Nb₂Si in Pnma by r²SCAN => mean Bader effective charge Q_B of Nb 0.69 e, mean Bader effective charge Q_B of Si -1.38 e
Ti₅O in C2/c by r²SCAN => mean Bader effective charge Q_B of Ti 0.30 e, mean Bader effective charge Q_B of O -1.50 e
PtFe₂Cr in P4/mmm by r²SCAN => mean Bader effective charge Q_B of Cr 0.82 e, mean Bader effective charge Q_B of Fe 0.28 e, mean Bader effective charge Q_B of Pt -1.38 e
Sn₄Mg₃Ca₂ in Cmce by r²SCAN => mean Bader effective charge Q_B of Ca 1.38 e, mean Bader effective charge Q_B of Mg 1.44 e, mean Bader effective charge Q_B of Sn -1.77 e
Pu₂FeBaN₄ in Cmcm by r²SCAN => mean Bader effective charge Q_B of Ba 1.37 e, mean Bader effective charge Q_B of Fe 1.13 e, mean Bader effective charge Q_B of Pu 1.95 e, mean Bader effective charge Q_B of N -1.60 e
La2Ir3In5 in Cmc21 by r²SCAN => mean Bader effective charge Q_B of La 1.49 e, mean Bader effective charge Q_B of Ir -1.51 e, mean Bader effective charge Q_B of In 0.31 e
ReCaBaN₃ in P6₃/mmc by r²SCAN => mean Bader effective charge Q_B of Ba 1.45 e, mean Bader effective charge Q_B of Ca 1.57 e, mean Bader effective charge Q_B of Re 1.42 e, mean Bader effective charge Q_B of N -1.48 e
Ag₃AsF₁₂ in P1̄ by r²SCAN => mean Bader effective charge Q_B of Ag 1.41 e, mean Bader effective charge Q_B of As 3.26 e, mean Bader effective charge Q_B of F -0.63 e
ordered GaSe₀.₅S₀.₅ in P3̄m1 by r2SCAN+rVV10 => mean Bader effective charge Q_B of Ga 0.81 e, mean Bader effective charge Q_B of Se -0.73 e, mean Bader effective charge Q_B of S -0.89 e
FeIBr₅ in C2/c by r2SCAN+U+rVV10 => mean Bader effective charge Q_B of Fe 1.38 e, mean Bader effective charge Q_B of I 0.54 e, mean Bader effective charge Q_B of Br -0.38 e
Pt₃Rh₁₃ in Amm2 by r²SCAN => mean Bader effective charge Q_B of Rh 0.06 e, mean Bader effective charge Q_B of Pt -0.28 e
Ni₄MgSc₅ in P4/mmm by r²SCAN => mean Bader effective charge Q_B of Sc 1.40 e, mean Bader effective charge Q_B of Mg -0.20 e, mean Bader effective charge Q_B of Ni -1.70 e